Computed values

When the gas-phase reaction SiH3(NiPr2) → SiH4 + iPrN=CMe2 is calculated with r2SCAN-D4//PBE0-D3(BJ) (remark: not checked against measurements), the ΔH(298 K) of reaction is 101.1 kJ mol⁻¹.

We ran r2SCAN+rVV10 on polar orthorhombic Pca2₁ HfO2 with Y on an Hf site paired with a vacant O site at the 180° domain wall on (010) (with the tetragonal pattern kept and the polar layers in register, charge +1, defect at (0, 0, 0) and (-0.25, -0.25, 0.25) of the non-polar parent's cell, 3-fold O site, one defect per 53 Å² of wall) and found that its shortest bond distance around Y at the energetically preferred domain-wall site is 2.18 Å, its q_Bader(Y) at the most stable domain-wall site is 2.24 e, its smallest Y bond length, lower-energy domain is 2.17 Å and its net atomic charge of Y from Bader analysis, preferred domain is 2.22 e.

We ran r2SCAN on an O atom (bonded to 1 In and 2 Ga; 3.12 Å from the defect) at interstitial H (charge -1; as H on metal; nearest metals In at 1.9 Å, In at 2.0 Å, Zn at 2.8 Å, In at 2.9 Å and Ga at 3.2 Å) in amorphous InGaZnO_x (In/Ga/Zn molar ratio 1/4/1) (remark: not checked against measurements; a learned potential made the glass; usually not the lowest form at this charge; without the cell's charged background, about 0.2 eV higher per unit of positive charge; with the core hole its sign may differ) and found that its initial-state O 1s binding energy relative to the average for oxygen in the defect-free film is -0.16 eV and its initial-state contribution to the O 1s binding energy shift, referenced to the same atom with no defect present is -0.20 eV.

When TiCl4 adsorbed on hydroxylated monoclinic HfO2(001), with 7.6 bridging OH per nm² (coverage 0.95 per nm², intact) is calculated with r2SCAN+rVV10, the sum of the net atomic Bader charges over the adsorbate is -0.20 e and the shift in the local vacuum level above the surface upon adsorption is 0.79 eV.

When a C atom (bonded to H, O and 2 C) of intact adsorbed iPrOH on bare Ir(111) (coverage 0.98 per nm²) is calculated with RPBE ΔSCF on r2SCAN+rVV10 geometries (remark: not checked against measurements), the core-level C 1s binding-energy shift (relative to C bonded to H, O and 2 C in gaseous iPrOH, after adding the adsorbate-free surface's work function) is -0.85 eV.

When an individual Ru ad-atom on Ru(0001) whose topmost layer has one in four atoms replaced by Ir is calculated with PBEsol (remark: not checked against measurements; functionals disagree on its spin; the added element's arrangement is assumed), the hopping diffusion barrier E_hop along the lowest-barrier direction is 0.617 eV.

When the gas-phase reaction SiMe3(NiPr2) → SiMe3 + NiPr2 is calculated with a collision-limit estimate on PBE0-D3(BJ) (remark: not checked against measurements), the log10(k∞,max/s⁻¹) at 200 °C is -19.6, the log10(k∞,max/s⁻¹) at 300 °C is -12.7 and the log10(k∞,max/s⁻¹) at 400 °C is -7.8.

We ran r2SCAN on a zinc substitutional complexed with a carbon substitutional (Zn(Si)–C(Si)) in Si-I (charge 0, C3v symmetry, local vibrational mode: the 2nd highest of 2) (remark: a nearby empty level may soften the modes too much; another spin is lower in r2SCAN; less sure, as it changed much in a smaller cell) and found that its harmonic frequency ω is 537 cm^-1.

We ran RPBE ΔSCF on r2SCAN+rVV10 geometries on a surface W atom (bonded to 10 W, and to C and Ru of the adsorbate; 0.1 Å above the adsorbate-free surface's top heavy atom) beside intact adsorbed Ru(EtCp)2 on bare W(110) (coverage 0.88 per nm²) (remark: its lab check passed, but had no case like this; partly dissociated, with a bond stretched by over 18%) and found that its tungsten 4f7/2 electron binding energy below the Fermi level after calibration against a single experimental peak is 31.35 eV and its ΔBE(W 4f7/2) vs. the substrate peak is -0.05 eV.

We ran harmonic transition-state theory on r2SCAN+rVV10//rev-vdW-DF2 on the reaction C2H2* → CHC* + H* on Al-terminated Al3Ti(110) (remark: the same calculation in rev-vdW-DF2 missed its lab check on barriers) and found that its log10 of the forward rate coefficient in s⁻¹ at 200 °C is 3.9, its log10 of the forward rate coefficient in s⁻¹ at 300 °C is 5.6, its log10 of the forward rate coefficient in s⁻¹ at 400 °C is 6.8, its lg(k_rev/s⁻¹) at 300 °C, site-normalised, unit coverages is 9.8 and its log10 of the reactive sticking probability at 300 °C is 0.0.

When interstitial H in amorphous Ga-Zn oxide (Ga:Zn = 5:1) (mean over sites) is calculated with HSE06 (remark: a learned potential made the glass; not checked against measurements; some of its traps are shallow in r2SCAN, and may ionise in a larger cell), the energy of a hydroxyl with two nearby trapped electrons relative to the hydride in charge state -1 is -0.11 eV.

When the aqueous [Ce(C4H4O6)(H2O)6]⁺ ion (dodecahedral, doublet, ligand bound by 2 carboxyl O, protonated at alcohol O ×2; ligand, in any protonation state: L-tartrate) is calculated with ωB97M-V/SMD//B3LYP-D4 with no outer waters, the HOMO energy is -8.999 eV, the E(LUMO) (may correspond to a diffuse state) is 0.340 eV, the solvation free energy (continuum model) is -532.6 kJ mol⁻¹ and the dipole moment (origin at the center of mass) is 25.90 D.

When an In atom (neighbours O at 2.05, 2.06, 2.07, 2.12 and 2.56 Å; nearest metal Ga at 3.07 Å; 2.69 Å from the defect) at interstitial H (charge 0; as H on metal; nearest metals Zn at 1.8 Å, Zn at 1.8 Å, In at 2.7 Å, Ga at 2.9 Å and In at 3.1 Å) in low-density a-InGaZnO4 (ρ = 4.75 g/cm³) is calculated with r2SCAN (remark: a learned potential made the glass; the structure isn't a minimum in HSE06; this form is never the stable one in HSE06), the atomic s spin population ρs in the PAW sphere is -0.002 electrons, the p-electron spin moment of the atom within its PAW sphere is -0.002 electrons and the d-projected spin population within the atomic PAW sphere is 0.000 electrons.

We ran r2SCAN + T-matrix and Boltzmann transport on Cl on As's site in cubic BAs in F-43m (neutral, 2 unpaired electrons, 1e20 defects/cm³) (remark: this method missed its lab check; leaves out scattering by the defect's spin or reorientation) and found that its mode-averaged phonon scattering rate at 1.5 THz due solely to defect-induced mass disorder is 0.060 ns⁻¹, its mode-averaged phonon scattering rate at 2 THz due solely to defect-induced mass disorder is 0.19 ns⁻¹, its mode-averaged phonon scattering rate at 3 THz due solely to defect-induced mass disorder is 1.0 ns⁻¹, its mode-averaged phonon scattering rate at 4 THz due solely to defect-induced mass disorder is 3.9 ns⁻¹, its mode-averaged phonon scattering rate at 6 THz due solely to defect-induced mass disorder is 29 ns⁻¹ and its mode-averaged phonon scattering rate at 8 THz due solely to defect-induced mass disorder is 46 ns⁻¹.

When the model's only Si atom bonded to four N and one H in the amorphous Si3N4 in a stack of Si3N4 film on the GaN(1-100) substrate is calculated with PBEsol on HSE06 geometries (remark: atoms' shifts narrowly missed their lab check; one small model of the interface; the frozen core made Si's shifts 12% too large in test molecules), the Si 2p ΔBE (initial state) vs. the a-Si3N4 interior average is -0.08 eV.

When nickel in an interstitial position (Ni(i)) in 4H-SiC (4H polytype, neutral) is calculated with r2SCAN, the Ni–Si distance (4th to 6th nearest Si atoms) is 2.26 Å and the Ni–Si stretching force constant for the 4th to 6th nearest Si atoms is 4.4 eV/Å².

We ran ωB97X-D3(BJ) on gaseous SnHCl3⁺ (doublet, cation of: trichlorohydridotin) and found that its zero-point vibrational energy is 0.286 eV, its harmonic wavenumber of the lowest-frequency vibration is 94 cm^-1 and its highest ν_harm is 2094 cm^-1.

We ran scalar-relativistic r2SCAN on a free pair of neutral rubidium and rhodium atoms (lowest electronic state found, spin-unrestricted) and found that its expectation value of the S² operator with the atoms 0.3 Å apart is 0.00, its expectation value of the S² operator with the atoms 0.35 Å apart is 2.00, its expectation value of the S² operator with the atoms 0.4 Å apart is 1.00, its expectation value of the S² operator with the atoms 0.45 Å apart is 2.00, its expectation value of the S² operator with the atoms 0.5 Å apart is 2.00 and its expectation value of the S² operator with the atoms 0.6 Å apart is 0.58.

When the elementary step CO2* + * → CO* + O* on Rh(211) is calculated with r2SCAN+rVV10//rev-vdW-DF2 (remark: not checked against measurements; the slab's lower magnetic state isn't used), the reaction energy at infinite separation of the adsorbed species is -0.47 eV.

When a tin dopant on a silicon site complexed with a boron dopant on a silicon site (Sn(Si)–B(Si)) in α-quartz SiO2 in P3221, trigonal (charge -1) is calculated with r2SCAN, the Bader effective charge of an individual O atom at a distance of 0.8 Å from the defect center is -1.34 e, the Bader effective charge of an individual O atom at a distance of 1.9 Å from the defect center is -1.60 e, the Bader effective charge of an individual O atom at a distance of 2.5 Å from the defect center is -1.60 e, the partial charge q from Bader analysis of one O atom 2.6 Å away from the defect center, the lower in signed value of 2 types there is -1.59 e, the O QTAIM charge (single atom, 2.6 Å from the defect centre, higher-valued of 2 site types there) is -1.45 e and the Bader effective charge of an individual O atom at a distance of 2.9 Å from the defect center is -1.45 e.

When an O atom (bonded to 3 Ga at 1.84 to 2.04 Å) in amorphous form of Ga2O3 (defect-free, quenched sample 1) is calculated with HSE06 on r2SCAN geometries (remark: such values missed their lab check; a learned potential made the glass), the ¹⁷O quadrupolar coupling constant C_Q is 6.54 MHz.

When the reaction cod* → cyclo[CCH2CH2CHCHCH2CH2CH]* + H* on Al-terminated θ-CuAl2(001) (cod: 1,5-cyclooctadiene) is calculated with rev-vdW-DF2 (remark: not checked against measurements), the reaction energy at infinite separation of the adsorbed species is 0.16 eV.

We ran r2SCAN on r2SCAN+rVV10 geometries on an N atom (bonded to 2 C and Zr, and to Si of the surface; one of 3 alike) of intact adsorbed ZrCp(NMe2)3 on bare CoSi2(111), ending in a Si-Co-Si trilayer (coverage 0.91 per nm²) and found that its ground-state partial charge on N from Bader analysis is -1.49 e, its atoms-in-molecules (AIM) charge on N with the core vacancy present and its charge counted is -1.33 e, its adsorbate's uptake of Bader electrons in response to core ionisation (overstates the charge transfer) is 0.57 and its range of initial-state N 1s core-level shifts among like atoms (max − min) is 0.05 eV.

We ran LDA on wurtzite GaN co-doped with Mg (25% of cation sites) and W (8.33% of cation sites) (stress-free, one quasi-random Ga32Mg12W4N48 cell) (remark: the same calculation in r2SCAN+rVV10 missed its lab check; the gap is narrow, which makes responses unsure) and found that its εxx^∞ (x ⊥ c) is 6.38 and its ε∞ (E ∥ c) is 6.58.